First-principles data

With r2SCAN+rVV10, we obtain for the reaction MoOCl4 → MoCl4* + O* on bare Ru(0001) (1.01 nm² cell) a d_TS(Mo–O) of the bond cleaved in the reaction of 2.71 angstrom and a lower bound on the magnitude of the imaginary vibrational frequency at the transition state of 49 cm-1.
With r2SCAN+rVV10, we obtain for the reaction Mo(cht)(CO)3 → Mo(cht)(CO)2* + CO (Mo(cht)(CO)3 = tricarbonyl(cycloheptatriene)molybdenum) on amorphous WO₃ slab with a surface OH density of 4.1 per nm², modeling the native oxide on tungsten (in-plane cell area 1.46 nm²) (remark: a structure isn't fully relaxed; one patch of a glass that a learned potential made) a d_TS(Mo–O) of the bond formed in the reaction of 2.31 angstrom, a d_TS(Mo–C) of the bond cleaved in the reaction of 2.82 angstrom and a lower bound on the magnitude of the imaginary vibrational frequency at the transition state of 89 cm-1.
With r2SCAN+rVV10, we obtain for the reaction MoO2(acac)2 → MoO2(acac)* + acac* (MoO2(acac)2 = bis(acetylacetonato)dioxomolybdenum) on TiN(100) (clean surface) (in-plane cell area 1.78 nm²) (remark: the saddle may be that of another motion) a Mo-O interatomic distance at the TS geometry (shorter of two bonds broken in the reaction) of 3.97 angstrom, a longer of the two scissile Mo–O bond lengths in the TS geometry of 4.92 angstrom and a lower bound on the magnitude of the imaginary vibrational frequency at the transition state of 85 cm-1.
Calculations on the reaction MoO2Br2 → MoOBr2* + O* on pristine cubic TaN(100), distorted (in-plane cell area 1.54 nm²) with r2SCAN+rVV10 (remark: its electronic state is in doubt; other bonds change too; the ideal slab's distortion is peculiar to this cell; the saddle may be that of another motion) yield a d_TS(Mo–O) of the bond cleaved in the reaction of 3.13 angstrom and a lower bound on the magnitude of the imaginary vibrational frequency at the transition state of 119 cm-1.
Calculations on the reaction MoO2Br2 → MoO2Br* + Br* (with one of the surface's O pulled off it and onto the Mo in the product's settled form) on wurtzite CoO(0001) with 5.7 bridging OH per nm² (a model of cobalt's native oxide) (1.40 nm² cell) with r2SCAN+rVV10 (remark: an unconfirmed saddle) yield a d_TS(Mo–O) of the bond formed in the reaction of 1.91 angstrom, a d_TS(Br–Co) of the bond formed in the reaction of 2.68 angstrom, a d_TS(Mo–Br) of the bond cleaved in the reaction of 2.86 angstrom and a lower bound on the magnitude of the imaginary vibrational frequency at the transition state of 16 cm-1.
With r2SCAN+rVV10, we obtain for the reaction MoCl5 → MoCl4* + Cl* on hydroxylated hexagonal La2O3(0001), with 10.0 OH per nm² (1.20 nm² cell) (remark: other bonds change too; the slab has a lower form; the surface has many forms, and lower ones may exist) a d_TS(Mo–O) of the bond formed in the reaction of 1.72 angstrom, a d_TS(Cl–La) of the bond formed in the reaction of 3.05 angstrom, a d_TS(Mo–Cl) of the bond cleaved in the reaction of 3.28 angstrom, a lower bound on the magnitude of the imaginary vibrational frequency at the transition state of 76 cm-1 and a ΔZPE‡ relative to the separated reactants of 0.07 eV.
With r2SCAN+rVV10, we obtain for the reaction MoO2Cl2 → MoOCl2* + O* on Mo(110) + (2×1)-O(3-fold hollow) at θ = 1/2 (in-plane cell area 1.12 nm²) a d_TS(Mo–O) of the bond cleaved in the reaction of 2.71 angstrom and a lower bound on the magnitude of the imaginary vibrational frequency at the transition state of 43 cm-1.
With r2SCAN+rVV10, we obtain for the reaction Mo(CO)6 → Mo(CO)5* + CO on hydroxylated rutile SnO2(110), with 4.7 terminal OH and 4.7 bridging OH per nm² (1.29 nm² cell) (remark: sensitive to the slab's thickness) a d_TS(Mo–O) of the bond formed in the reaction of 2.65 angstrom, a d_TS(Mo–C) of the bond cleaved in the reaction of 2.74 angstrom, a lower bound on the magnitude of the imaginary vibrational frequency at the transition state of 117 cm-1 and a ΔZPE‡ relative to the separated reactants of -0.03 eV.
With r2SCAN+rVV10, we obtain for the reaction MoOCl4 → MoCl4* + O* on bare Rh(111) (0.99 nm² cell) (remark: r2SCAN+rVV10's magnetism here may be an artefact) a d_TS(Mo–O) of the bond cleaved in the reaction of 2.78 angstrom and a lower bound on the magnitude of the imaginary vibrational frequency at the transition state of 51 cm-1.